First-principles data

4H-SiC (P63mc), Ru on C's site, 4H polytype, quasi-cubic (k) C site, neutral, 1e20 defects/cm³
functional: HSE06 (partly with r²SCAN force constants) + T-matrix and Boltzmann transport
remark: the same calculation in r2SCAN missed its lab check; from a small supercell, whose images affect the defect strongly; rough, as it relaxed to another structure than r2SCAN's; that move may be an artifact of one k-point
average phonon-defect scattering rate at 2 THz: 1.6 ns⁻¹
average phonon-defect scattering rate at 3 THz: 48 ns⁻¹
average phonon-defect scattering rate at 4 THz: 170 ns⁻¹
average phonon-defect scattering rate at 6 THz: 140 ns⁻¹
average phonon-defect scattering rate at 8 THz: 150 ns⁻¹
average phonon-defect scattering rate at 12 THz: 180 ns⁻¹

gaseous AuCl2⁺, triplet, cation of: gold dichloride
functional: ωB97X-D3(BJ)
remark: a ground state's spin is unsure
Hirshfeld charge on Au: 0.52 e
Hirshfeld (stockholder) charge of each Cl atom: 0.24 e
Hirshfeld spin population on the Au atom: 0.43
Hirshfeld spin population per Cl atom: 0.78

Sc-substituted polar orthorhombic HfO2 with Sc on 6.25% of cation sites and 1.56% of the O sites vacant to compensate it, (111) thin film under -3% epitaxial strain, equal biaxial, one Hf30Sc2O63 SQS supercell, single-domain, Cartesian 1 along the longest lattice vector of the polar cell, 3 along +P with fluorite as the zero of polarization
functional: DFT (r2SCAN)
remark: not checked against measurements
C11: 443 GPa
C22: 427 GPa
C33: 422 GPa
C23: 150 GPa
C13: 149 GPa
C12: 190 GPa

amorphous In-Ga-Zn-O (In:Ga:Zn = 5:1:6), O atom (bonded to 1 In and 3 Zn; 3.88 Å from the defect) at an O vacancy (charge +2; the missing O was bonded to 2 In and 2 Zn; nearest metals In at 2.2 Å, Zn at 2.2 Å, Zn at 2.2 Å, In at 2.3 Å and Zn at 3.6 Å)
functional: DFT (r2SCAN)
remark: such values missed their lab check; a learned potential made the glass; includes a lasting rearrangement of the glass
nuclear quadrupole coupling constant C_Q of ¹⁷O: 1.50 MHz
EFG tensor asymmetry: 0.69

bare NiAl(110), I atom (bonded to 2 Ni and Al of the surface) of reacted HI (split into I (on Al and Ni) and H (on Ni)), coverage 1.08 per nm²
functional: r²SCAN ΔSCF on r²SCAN+rVV10 geometries
remark: not checked against measurements; other products may be lower
I 3d5/2 core-level shift (CLS) from I bound to H in gas-phase HI after conversion to the vacuum scale by adding the adsorbate-free surface's work function: -2.88 eV
initial-state term of ΔEB(I 3d5/2) relative to I attached to H in HI gas, after adding the work function Φ of the adsorbate-free surface: 0.98 eV
final-state component ΔE_final of the I 3d5/2 shift from I bonded to H in HI gas, after addition of the work function of the surface without adsorbate: -3.86 eV

surface reaction SiH3OCH(CH2N(CH3)2)(CH3)(ads) → SiH2OCH(CH2N(CH3)2)(CH3)(ads) + H(ads) on NiSi2(111) with Si termination
functional: harmonic transition-state theory on optB88-vdW//rev-vdW-DF2
remark: the same calculation in rev-vdW-DF2 missed its lab check on barriers; it probably has a faster way to split
log10 of the rate constant of the forward reaction in s⁻¹ at 200 °C: 3.6
log10 of the rate constant of the forward reaction in s⁻¹ at 300 °C: 5.1
log10 of the rate constant of the forward reaction in s⁻¹ at 400 °C: 6.1
log10 of the reverse reaction rate per site in s⁻¹ at unit coverages and 300 °C: -1.6
log10 of the reaction probability per gas-surface collision at 300 °C: -4.7

reduced-density amorphous InGaZnO4 (ρ = 4.75 g cm⁻³), In atom (bonded to 5 O at 2.09 to 2.12 Å), pristine, quenched model 8
functional: r²SCAN with semicore states
remark: such values missed their lab check, which had only other elements; a learned potential made the glass
QCC C_Q for In-115: 266 MHz

amorphous MgSiO3, reaction Si-O + NH3 → Si-NH2 + H-O of one molecule with one Si-O bond, at one 1.61 Å bond picked as typical, with the attacked Si bonded to 4 O, and the leaving O to 1 Si and 3 Mg at angles of 82°, 99° and 113° to the bond
functional: r²SCAN on r²SCAN+rVV10 geometries
remark: barely checked against measurements; a learned potential made the glass; other bonds change too; probably about 0.2 eV too low, to judge by coupled cluster on molecules; the search is unsure in glasses with a metal; the attacked bond doesn't fully break
E(TS) − E(free molecule) − E(empty glass): 2.71 eV

GaN, vacancy-assisted diffusion of substitutional S on N sites, path: the lowest for long-range travel within one plane, charge +2
functional: hybrid DFT (HSE06)
remark: the pair may not be bound; a rival form or path lies close; not checked against measurements
lowest eigenvalue of the saddle-point elastic dipole tensor relative to the orientation-averaged ground state (positive for lattice expansion): -3.4 eV
ΔP2 (ΔP1 ≤ ΔP2 ≤ ΔP3), principal values of the saddle-point elastic dipole minus the orientation-averaged ground-state dipole, positive = expansive: 0.4 eV
max. principal value of the migration dipole tensor, transition state minus orientational average of the ground state (> 0 for expansion): 13.6 eV

gas-phase dissociative electron attachment e⁻ + SiF2(NHtBu) → SiF2⁻ + NHtBu
functional: B2GP-PLYP-D3(BJ)//ωB97X-D3(BJ)
remark: not checked against measurements
thermochemical threshold Eth(0 K): 2.12 eV

clean (2×2)-reconstructed InN(0001) with indium adatoms, reaction SiH4(g) → SiH3* + H* (dissociative adsorption; SiH3 goes to the In adatom and H to the In rest atom) at an adatom and the nearest rest atom (bare In and bare In), 1.30 nm² slab cell
functional: HSE06-D3(BJ)//r²SCAN+rVV10
remark: r2SCAN+rVV10 missed its lab check on barriers; other bonds change too
activation energy with respect to the adsorbed reactant: 0.13 eV
transition state energy with respect to the isolated reactants: -0.42 eV
backward reaction barrier: 0.51 eV
overall activation energy, largest rise from any state to a later one: 0.13 eV

surface-bound HN(CH3)2 on (210)-oriented TiSi (silicon termination, axial lengths b < c < a)
functional: RPBE//rev-vdW-DF2
remark: the same calculation in rev-vdW-DF2 missed its lab check on binding energies
harmonic-oscillator adsorption free energy at 10 Pa, 200 °C: 0.67 eV
harmonic-oscillator adsorption free energy at 10 Pa, 300 °C: 0.92 eV
harmonic-oscillator adsorption free energy at 10 Pa, 400 °C: 1.17 eV